{"compound": "Li2Si2O5 (lithium disilicate)", "space_group": "Pmmn", "system": "temperature: 300", "method": "Boltzmann equation in PET-MAD, on a structure that the potential relaxed and DFT didn't", "relative coherence contribution to the lattice thermal conductivity at 300 K (BTE, machine-learned potential) [%]": 1.68, "four-phonon scattering fraction for heat-carrying phonons at 300 K (BTE, MLIP) [%]": 9.9, "Λ at κ_cum/κ_L = 0.5 (MLP-based phonon BTE, 300 K) [nm]": 29.5, "κ_L along a at 300 K (MLIP, BTE) [W/mK]": 47.97, "κ_ph,b (300 K, MLIP + BTE) [W/mK]": 10.96, "c-axis lattice thermal conductivity at 300 K from the Boltzmann transport equation with a machine-learned potential [W/mK]": 9.17}